1. monoclinic Hf₅ZrC in #8: AM05 (remark: doubtful: it includes the strain energy of another functional's geometry) ΔE_f -0.24 eV atom⁻¹
2. tetragonal Fe₂Pd₃Zn in #123: HSEsol magnetization M 1.23 μB per atom
3. rhombohedral In₂SSe₂ in #166: PET-OMAD-S+D3(BJ) (machine-learned potential) ΔE_f -0.53 eV atom⁻¹
4. La4Se3SCl4 in Pm: HISS+SOC reciprocal of the direction-averaged inverse hole effective mass 0.678 m_0, LaSeCl–LaSCl mixing energy (Pnma endmembers as reference) 3.608 meV/atom
5. orthorhombic NbVIr₂O₈ in #71: PBEsol+U mean density of states in a window of roughly ±0.4 eV centred on E_F 0.312 states/eV per atom, degree of spin polarisation around E_F 2.87 %, highest spin magnetic moment among all atomic sites 1.248 Bohr magnetons
6. tetragonal SnPbSi₆ in #111: PET-OMAD-S (machine-learned potential) second-order elastic constant C44 39.78 GPa, Poisson's ratio ν_H in the Hill approximation 0.301, speed of sound (longitudinal, polycrystalline) 5.061 km s⁻¹, isotropic aggregate V_S 2.701 km s⁻¹, elastic-constant Debye temperature T_D 312.9 K
7. triclinic Sb₃AsO₄F₄ in #1: r2SCAN+D3(BJ) (remark: doubtful: it relaxed to a cell whose proportions differ from the given one's by over 8%) reciprocal of the direction-averaged inverse hole effective mass 1.559 m_0, Voigt–Reuss–Hill shear modulus 11.77 GPa, aggregate Young's modulus Y (VRH) 27.44 GPa, highest zone-center phonon frequency of the computed cell 754.6 1/cm, Poisson's ratio ν_H in the Hill approximation 0.166
8. Ti4SbN2S in P-6m2: MACE-MPA-0 (machine-learned potential) ΔE_f -1.35 eV atom⁻¹
9. ilmenite-type zinc metasilicate in #148, P = 5 GPa: HISS computed band gap 7.46 eV
10. rhombohedral CdZn₄S₂Te₃ in #160, -0.8% equibiaxial strain in (101̄0): DFT (r2SCAN) (remark: without LO-TO splitting) top zone-centre optical mode 326 1/cm
11. tetragonal Be₂CdHgS₄ in #82: DD-r2SCANH computed direct gap E_g,dir 3.272 eV
12. tetragonal Pt₃Ni₂In in #123: DFT-PBEsol volume 14.2 A^3/atom
13. trigonal TaVN in #157: DFT-PBEsol lowest zone-center optical phonon frequency (negative if imaginary) 140.1 1/cm, ab-plane electron-phonon resistivity at 300 K 36.94 μΩ-cm, phonon resistivity ρ_ph parallel to c at T = 300 K 25.32 μΩ-cm, EPC constant λ 0.327, mean free path of electrons at 300 K 5.277 nm
14. In5Ga3As8 in R3m: hybrid DFT (HSE06) computed band gap 0.40 eV
15. orthorhombic KNa₂H₃ in #71: MACE-MPA-0 (machine-learned potential) volume 17.0 A^3/atom
16. cubic Rb₂PbZnF₆ in #225, P = 7.5 GPa: DFT-PBEsol (remark: without LO-TO splitting) top zone-centre optical mode 558 1/cm